DFT results

At the r2SCAN meta-GGA level, niobium(V) oxynitride (NbON) (C2/m) shows a mean electron effective mass of 1.10 electron masses.
At the r2SCAN meta-GGA level, Ag3NbCl2F6 (C2/m) shows a mean electron effective mass of 23.00 electron masses.
At the r2SCAN+rVV10 level, Rb2(N3)I (P4/mbm) shows a mean electron effective mass of 0.76 electron masses.
According to r2SCAN+rVV10, Ba2ZnSbP (P2_1/m) has a mean electron effective mass of 0.58 electron masses.